InTaS2Se2 in Pm, 2D form, 1 monolayer
functional: HSE06 hybrid DFT
calculated Eg^dir: 0.831 eV

GeTiO3 in R-3
functional: HSE06 hybrid DFT
calculated Eg^dir: 2.347 eV